DFT results

gas-phase dissociative ionization e⁻ + AlH2(NMe2) → AlH2 + NMe2⁺ (rearranged) + 2 e⁻; B2GP-PLYP-D3(BJ)//ωB97X-D3(BJ) (remark: not checked against measurements); minimum energy thermochemically required for the reaction at 0 K 9.81 eV
A-type La2O3, Cr at the La position, charge 0, spin 3/2, about Cs symmetry, nucleus: O with 1 Cr at 1.86 Å and 3 La at 2.37 to 2.39 Å, 1.86 Å from the atom with the most spin; HSE; principal component of A(¹⁷O) with the smallest absolute value -2.10 MHz; ¹⁷O A-tensor eigenvalue of intermediate magnitude -2.79 MHz; ¹⁷O HFC principal value A_ii (greatest in magnitude) 8.31 MHz; core-polarization contribution to the ¹⁷O isotropic hyperfine coupling constant 1.00 MHz
LiF(100) surface, reaction Li* + PEt3(g) → Li(PEt3)* at a top Li atom (originally bonded to 5 F), 1.18 nm^2 surface supercell; HSE06-D3(BJ)//r2SCAN+rVV10 (remark: not checked against measurements); reaction energy of ligand uptake -0.88 eV
zircon-type HfSiO4, pair made of Si on the Hf site and P at the Si position, charge 0, spin 1/2, about C1 symmetry, nucleus: O with 1 Si at 1.59 Å and 1 Hf at 2.07 Å, 2.33 Å from the atom with the most spin; HSE; principal component of A(¹⁷O) with the smallest absolute value -16.4 MHz; ¹⁷O A-tensor eigenvalue of intermediate magnitude -16.4 MHz; ¹⁷O HFC principal value A_ii (greatest in magnitude) -30.6 MHz; core-polarization contribution to the ¹⁷O isotropic hyperfine coupling constant 3.25 MHz
near-interface Si dangling bond with three C neighbours at nitrided SiO2 on the (0001) and (000-1) faces of 4H-SiC, 0.7 Å into the 4H-SiC from interface 1, the Si face, (0001), of 4H-SiC against nitrided SiO2, total charge 0, reaction: Si-H + NH3 → Si-NH2 + H2; HSE06 + transition-state theory with a kT/h prefactor (remark: one path at one site in one model; an end point may not be fully relaxed; the path dips below its start; not checked against measurements); log10 k_f (k_f in s⁻¹, ZPE-corrected) at 125 °C 8.0; log10 k_f (k_f in s⁻¹, ZPE-corrected) at 400 °C 10.2
the gas-phase dissociation Te(OiPr)2 → Te(OiPr) + OiPr; ωB97M-V//ωB97X-D3(BJ) (remark: not checked against measurements); bond dissociation energy (BDE) at 0 K 2.41 eV
amorphous Ga-Zn oxide (Ga:Zn = 1:1), Zn atom (bonded to 4 O; 3.26 Å from the defect) at an O vacancy holding one H (charge -1; as H on metal; the missing O was bonded to 2 Ga and 1 Zn; nearest metals Zn at 1.7 Å, Ga at 1.7 Å, Ga at 2.1 Å, Zn at 3.4 Å and Ga at 3.5 Å); HSE06 on r2SCAN geometries (remark: such values missed their lab check; a learned potential made the glass; metals trap two of the electrons); electric quadrupole interaction constant C_Q(⁶⁷Zn) 13.6 MHz
the reaction SiCl3OH* → SiCl2OH* + Cl* on Si-terminated Mo3Si(110) precovered with 11.8 O per nm², 1.35 nm² cell; harmonic transition-state theory on rev-vdW-DF2 (remark: this method missed its lab check on clean surfaces' barriers; the surface itself rearranges; it may split as it lands; the layer has a lower arrangement that the search missed); log10(k_1/s⁻¹), forward step, T = 200 °C -0.2; log10(k_1/s⁻¹), forward step, T = 300 °C 2.1; log10(k_1/s⁻¹), forward step, T = 400 °C 3.8
Sr in place of Hf paired with a vacancy of O at the 180° domain wall on (100) in polar orthorhombic (Pca21) Hf0.5Zr0.5O2, with the tetragonal pattern reversed and the polar layers in register, cations ordered in planes that alternate along c, charge 0, defect at (0, 0, 0) and (0.25, -0.25, 0.25) of the non-polar parent's cell, 3-fold O site, one defect per 51 Å² of wall, wall moving with oxygen crossing the cation plane; r2SCAN+rVV10 (remark: not checked against measurements; the wall slides freely from some places; a well on the path isn't counted); highest overall energy barrier for domain-wall motion past the defect in the easier direction 1.356 eV; overall activation energy for the domain wall to cross the defect, harder direction 1.360 eV
Ta(NH)I4* isomerization to Ta(HI)NI3* on ε-TaN(10-11) (N termination); harmonic transition-state theory on RPBE//rev-vdW-DF2 (remark: the path's real top is probably higher; probably too high; only an estimate, as no saddle converged); log10(k_1/s⁻¹), forward step, T = 200 °C -0.4; log10(k_1/s⁻¹), forward step, T = 300 °C 2.2; log10(k_1/s⁻¹), forward step, T = 400 °C 4.1; log10 k_r (s⁻¹) for the reverse reaction at 300 °C 11.2
H-terminated Ge(110) (one H per top Ge) with 4.4 O per nm² adsorbed, removal of one surface atom as GeO(g), 1.36 nm^2 surface supercell; rev-vdW-DF2//r2SCAN+rVV10 (remark: not checked against measurements; an upper bound); ΔE_removal at the most favorable site found, with any ligands drawn from the surface 3.22 eV
pre-reaction complex of the gas-phase ligand exchange Sc(CH3)2Br + Al(CH3)3 → Sc(CH3)3 + Al(CH3)2Br, multiplicity: singlet; ωB97X-D3(BJ); ΔS(298 K, 1 bar) relative to separated reactants -213.7 J/(mol K); r(Sc–Al) for the extra bond linking the two reactants 2.79 angstrom; Sc–Al Mayer BO (additional inter-reactant bond) 0.17; r(C–Al) for the extra bond linking the two reactants 2.11 angstrom; C–Al Mayer BO (additional inter-reactant bond) 0.58; q_Hirshfeld (first reactant fragment) 0.00 e